## Fm-3m LuS(100) on Fm-3m GeTe(100)
r2SCAN+rVV10 results
remark: this method failed a lab check: work of separation
work of separation: 1.03 J/m²

## CaCl<sub>2</sub>(010) on CuGaS<sub>2</sub>(110)
r2SCAN+rVV10 results
work of separation: 0.41 J/m²
shortest distance across: 2.28 Å
interface dipole: -0.07 eV